DFT results

compound & symmetry & case & functional & remark & highest Γ-point phonon frequency [1/cm] \\
\hline
monoclinic GeTiO$_{4}$ & Cc & +2% biaxial strain parallel to (100) & SevenNet-0 (machine-learned potential) & without LO-TO splitting & 982 \\
SrMgAu2Zn2 & P-3m1 & - & PET-OMat-S (machine-learned potential) & without LO-TO splitting & 200 \\
orthorhombic SrLi$_{2}$GeSe$_{2}$S$_{2}$ & Fmm2 & - & r2SCAN & without LO-TO splitting & 392 \\
InGa5P6 & R3 & - & PBEsol & without LO-TO splitting & 379 \\
tetragonal Sn$_{5}$C$_{4}$Ge & I-4 & - & r2SCAN & without LO-TO splitting & 600 \\
TiZnNi6 & Cmmm & on the lattice of ZrTiNi6 & PBEsol & without LO-TO splitting & 235 \\
NaAlAsH & P63mc & at 12 GPa & PET-MAD-S 1.6 (machine-learned potential) & without LO-TO splitting & 1844 \\
tetragonal CuIrTi & I4mm & - & MACE-MPA-0 (machine-learned potential) & without LO-TO splitting & 232 \\
orthorhombic Sc$_{4}$PAs$_{3}$ & Cmmm & -1.5% strain applied along the [010] axis & PET-OMat-S (machine-learned potential) & without LO-TO splitting & 301 \\
orthorhombic Cu$_{5}$Os & Cmmm & keeping the OsPt$_{5}$ lattice & r2SCAN & without LO-TO splitting & 145 \\
orthorhombic Cu$_{2}$PtNiSr$_{4}$P$_{4}$ & Imm2 & (001) in-plane biaxial strain of +2%, no out-of-plane cell relaxation & MACE-MPA-0 (machine-learned potential) & without LO-TO splitting & 272 \\
stannite Cu2CdSiTe4 & I-42m & +1% biaxial strain in the (001) plane & B3LYP+SOC & without LO-TO splitting & 336 \\
cubic RhRuMnGe & F-43m & - & MACE-MPA-0 (machine-learned potential) & without LO-TO splitting & 232 \\
tetragonal AuNi$_{2}$Pt$_{3}$ & P4/mmm & - & r2SCAN & doubtful; without LO-TO splitting & 242 \\
CdHgZn2Te4 & R3m & - & SOGGA & without LO-TO splitting & 187 \\
tetragonal AuK$_{5}$O$_{2}$S & P4/mmm & - & PBEsol & without LO-TO splitting & 611 \\
monoclinic CdPbBaO$_{2}$Br$_{2}$ & Cm & - & r2SCAN & without LO-TO splitting & 504 \\
hexagonal InCu$_{2}$Au$_{3}$ & P-6m2 & keeping the Au$_{3}$Ag$_{2}$In lattice & r2SCAN & without LO-TO splitting & 154 \\
wolframite-type magnesium molybdate & - & - & MACE-MPA-0 (machine-learned potential) & without LO-TO splitting & 838 \\
cubic Sn$_{2}$Pd & Fm-3m & - & LDA & without LO-TO splitting & 145 \\
SrLaSi2 & Cmcm & - & PBEsol & without LO-TO splitting & 353 \\
orthorhombic W$_{7}$Cr$_{2}$V$_{3}$ & Immm & - & r2SCAN & without LO-TO splitting & 326 \\
monoclinic InAlK$_{2}$O$_{4}$ & P2/m & keeping the K$_{2}$ScInO$_{4}$ lattice & r2SCAN & without LO-TO splitting & 512 \\
orthorhombic silver antimony selenide & Pnma & - & r2SCAN & without LO-TO splitting & 221 \\